## Cs2H2SeS in Pm
hybrid DFT (HSE06) results
remark: doubtful: it includes the strain energy of another functional's geometry
energy of mixing from CsHS and CsHSe in the P21/m structure: 2.609 meV/atom